First-principles data

At the r2SCAN+rVV10 level, CoRu2S6 [#14] shows a crystallographic density Dx of 5.75 g/cm3, an energy relative to the most stable decomposition products of 24 meV per atom, an atomisation energy per atom of 4.73 eV/atom and a Fermi-level density of states of 0.23 per eV per atom.
At the r2SCAN+rVV10 level, VPdCuP2 [#62] shows a crystallographic density Dx of 6.82 g/cm3, an energy relative to the most stable decomposition products of 171 meV per atom, an atomisation energy per atom of 4.52 eV/atom and a Fermi-level density of states of 0.27 per eV per atom.
At the vdW-DF3-opt2 level, alpha-SnSe [Pnma] shows a crystallographic density Dx of 6.07 g/cm3 and an energy relative to the most stable decomposition products of -93 meV per atom. Experiment gives it a density of 6.18 g/cm³ (theoretical (fully dense) density).
At the r2SCAN meta-GGA level, TlAuS2 [#13] (no spin) shows a crystallographic density Dx of 7.20 g/cm3 and an atomisation energy per atom of 3.07 eV/atom.
At the r2SCAN meta-GGA level, Al7B16 [#47] (no spin) shows a crystallographic density Dx of 3.01 g/cm3, an atomisation energy per atom of 5.44 eV/atom and a Fermi-level density of states of 0.104 per eV per atom.
According to r2SCAN meta-GGA, Ir5Bi [P21/m] has a crystallographic density Dx of 18.77 g/cm3, an energy relative to the most stable decomposition products of 48 meV per atom, an atomisation energy per atom of 6.28 eV/atom and a Fermi-level density of states of 0.79 per eV per atom.
According to r2SCAN meta-GGA, SeBr2 [P42/mnm] has a crystallographic density Dx of 3.47 g/cm3, an energy relative to the most stable decomposition products of 137 meV per atom and an atomisation energy per atom of 1.73 eV/atom.
At the r2SCAN+rVV10 level, Sb2SiS6 [#5] shows a crystallographic density Dx of 3.35 g/cm3 and an atomisation energy per atom of 3.57 eV/atom.
According to r2SCAN meta-GGA, BaCaS2 [C2/m] has a crystallographic density Dx of 3.52 g/cm3, an energy relative to the most stable decomposition products of 79 meV per atom and an atomisation energy per atom of 4.87 eV/atom.
According to r2SCAN meta-GGA, WMo2MnC2 [Pc] has a crystallographic density Dx of 10.43 g/cm3, an atomisation energy per atom of 6.35 eV/atom and a Fermi-level density of states of 0.411 per eV per atom.
At the r2SCAN+rVV10 level, FeCrTe5 [#58] shows a crystallographic density Dx of 6.76 g/cm3, an energy relative to the most stable decomposition products of 31 meV per atom, an atomisation energy per atom of 3.20 eV/atom and a Fermi-level density of states of 0.33 per eV per atom.
At the r2SCAN+rVV10 level, BeNiHfS4 [P3m1] shows a crystallographic density Dx of 4.89 g/cm3, an energy relative to the most stable decomposition products of 164 meV per atom, an atomisation energy per atom of 5.08 eV/atom and a Fermi-level density of states of 0.25 per eV per atom.
According to r2SCAN meta-GGA, WRe6C3N [#186] has a crystallographic density Dx of 18.06 g/cm3, an energy relative to the most stable decomposition products of 70 meV per atom, an atomisation energy per atom of 7.44 eV/atom and a Fermi-level density of states of 0.23 per eV per atom.
At the r2SCAN meta-GGA level, LiNiCr4S8 [#216] shows a crystallographic density Dx of 3.63 g/cm3, an energy relative to the most stable decomposition products of 18 meV per atom, an atomisation energy per atom of 4.13 eV/atom and a Fermi-level density of states of 0.00 per eV per atom.
At the r2SCAN meta-GGA level, Ba11Ir3O18(O2)2 [#20] shows a crystallographic density Dx of 6.82 g/cm3, an energy relative to the most stable decomposition products of 30 meV per atom and an atomisation energy per atom of 5.15 eV/atom.
At the r2SCAN+U level, SrGdMnRhO6 [Pc] shows a crystallographic density Dx of 7.20 g/cm3 and an energy relative to the most stable decomposition products of 41 meV per atom.
According to r2SCAN meta-GGA, Mg2NbN3 [#15] has a crystallographic density Dx of 4.14 g/cm3, an energy relative to the most stable decomposition products of -165 meV per atom and an atomisation energy per atom of 5.28 eV/atom.
At the r2SCAN+U level, CoGa2O5 [#166] shows a crystallographic density Dx of 5.32 g/cm3 and an energy relative to the most stable decomposition products of 211 meV per atom.
According to r2SCAN meta-GGA, Ta5Co2C5 [#139] has a crystallographic density Dx of 13.33 g/cm3, an atomisation energy per atom of 7.81 eV/atom and a Fermi-level density of states of 0.307 per eV per atom.
According to r2SCAN meta-GGA, Ta3CoB4 [#47] has a crystallographic density Dx of 12.84 g/cm3, an energy relative to the most stable decomposition products of 43 meV per atom, an atomisation energy per atom of 7.38 eV/atom and a Fermi-level density of states of 0.31 per eV per atom.
According to r2SCAN meta-GGA, Fe6CoIrPt [P-3m1] has a crystallographic density Dx of 11.35 g/cm3, an energy relative to the most stable decomposition products of 23 meV per atom, an atomisation energy per atom of 5.24 eV/atom and a Fermi-level density of states of 0.46 per eV per atom.
At the r2SCAN meta-GGA level, NbGe [#198] shows a crystallographic density Dx of 8.12 g/cm3, an energy relative to the most stable decomposition products of 69 meV per atom, an atomisation energy per atom of 5.54 eV/atom and a Fermi-level density of states of 0.38 per eV per atom.
According to r2SCAN+rVV10, ScInN2 [#164] has a crystallographic density Dx of 6.55 g/cm3, an energy relative to the most stable decomposition products of 79 meV per atom and an atomisation energy per atom of 5.24 eV/atom.
At the r2SCAN+rVV10 level, ScAlP [#139] shows a crystallographic density Dx of 2.76 g/cm3, an energy relative to the most stable decomposition products of 334 meV per atom, an atomisation energy per atom of 4.64 eV/atom and a Fermi-level density of states of 0.37 per eV per atom.
According to r2SCAN+rVV10, Mo5NiP2 [#140] has a crystallographic density Dx of 9.12 g/cm3, an energy relative to the most stable decomposition products of 90 meV per atom, an atomisation energy per atom of 5.57 eV/atom and a Fermi-level density of states of 0.58 per eV per atom.
At the r2SCAN meta-GGA level, NbMnAuSnSi [#12] shows a crystallographic density Dx of 9.05 g/cm3, an energy relative to the most stable decomposition products of 156 meV per atom, an atomisation energy per atom of 4.46 eV/atom and a Fermi-level density of states of 0.40 per eV per atom.
According to r2SCAN meta-GGA, Au6AlSi [#31] has a crystallographic density Dx of 14.53 g/cm3, an energy relative to the most stable decomposition products of 47 meV per atom, an atomisation energy per atom of 3.69 eV/atom and a Fermi-level density of states of 0.30 per eV per atom.
According to r2SCAN meta-GGA, CoNi2Ge2 [#31] has a crystallographic density Dx of 8.52 g/cm3, an energy relative to the most stable decomposition products of 17 meV per atom, an atomisation energy per atom of 4.55 eV/atom and a Fermi-level density of states of 0.50 per eV per atom.
According to r2SCAN+U, Fe3(BO3)2 [#58] has a crystallographic density Dx of 4.33 g/cm3 and an energy relative to the most stable decomposition products of 5 meV per atom.
According to r2SCAN meta-GGA, Hf4NiB [#11] has a crystallographic density Dx of 12.39 g/cm3, an energy relative to the most stable decomposition products of 119 meV per atom, an atomisation energy per atom of 6.36 eV/atom and a Fermi-level density of states of 0.67 per eV per atom.
According to r2SCAN meta-GGA, La3Mg4Sb5O21 [#5] has a crystallographic density Dx of 5.81 g/cm3, an energy relative to the most stable decomposition products of 48 meV per atom and an atomisation energy per atom of 5.19 eV/atom.
At the DFT (PBEsol) level, Ni2AlSi [#225] shows a crystallographic density Dx of 6.41 g/cm3, an energy relative to the most stable decomposition products of 43 meV per atom and a Fermi-level density of states of 0.29 per eV per atom.